First-principles data

Crystal & Symmetry & System & Method & Remark & Result \\
\hline
adsorbate-free Si(001)-(2x1) & - & band of the rock of SiH3 bonded to Sn (2 modes per cell) at the reacting site after the step SiH4(g) → SiH3* + H* (at the two atoms of one dimer (bare Si and bare Sn)), supercell cross-section 2.4 nm² & rev-vdW-DF2 & the product may have lower forms & intensity-weighted centroid of the harmonic frequencies 457 cm-1 \\
alpha-quartz SiO2 & P3221 & B on Si's site next to P on Si's site, charge +1, C1 symmetry, local vibrational mode: the 2nd highest of 2, in a phonon gap & RPBE at r²SCAN's lattice & its lab check passed, but had no case like this & ν$_{harm}$ 958 cm-1 \\